Simulation summary

| Formula | Space group | Case | Functional | Remark | Result |
|---|---|---|---|---|---|
| Ge(100)-(2×1), with one OH and one H on each dimer, and every OH on the same side of the row | - | reaction O-H* + MoO2Cl2 → O-MoO2Cl* + HCl (first ligand exchange), 1.28 nm² cell | RPBE//r2SCAN+rVV10 | r2SCAN+rVV10 missed its lab check on barriers | forward reaction barrier from the adsorbed state 0.72 eV; energy of the transition state above the separated reactants 0.81 eV; reverse barrier height with respect to the products in their adsorbed state 0.28 eV; energetic span δE, max(E_j − E_i) with state j after state i, desorption included 0.81 eV |
| Zr2Al3 | Fdd2 | - | RPBE//rev-vdW-DF2 | - | heat of formation at 298 K from harmonic phonons -0.515 eV/atom |
| isolated neutral Al–Cd diatomic system | - | lowest state found, repulsive part of V(R), classical collision of moving Al with stationary Cd, lab-frame projectile energy | scalar-relativistic r2SCAN | not checked against measurements | nuclear stopping cross-section S_n(E) at E = 124 eV 144 eV Å²; nuclear stopping cross-section S_n(E) at E = 372 eV 265 eV Å²; nuclear stopping cross-section S_n(E) at E = 1240 eV 440 eV Å²; nuclear stopping cross-section S_n(E) at E = 3720 eV 631 eV Å² |
| a-Al2O3 surface terminated by OH (7.2 nm⁻²), with Ru(dmbd)(CO)2 chemisorbed through loss of CO from Ru(dmbd)(CO)3 | - | reaction Ru(dmbd)(CO)2* + H2 → Ru(dmbd)(CO)2(H2) (which leaves the surface), supercell area 1.11 nm², p_gas = 10 Pa | transition-state theory on ωB97M-V//r2SCAN+rVV10 | not checked against measurements; one patch of a glass that a learned potential made; the slab has a lower form | E_a(from adsorbed state, 250 °C) in the Arrhenius rate law 0.73 eV; log k (base 10, k in s⁻¹) for the surface reaction from the adsorbed state at 250 °C 4.9; log10 of the back-reaction rate constant in s⁻¹ at 250 °C 8.0; −k_B d ln k_des/d(1/T) of the gaseous product at 250 °C 0.69 eV; log10 of the desorption rate constant of the gaseous product in s⁻¹ at 250 °C 11.4; decadic logarithm of the reaction probability per incident molecule at 250 °C -7.4 |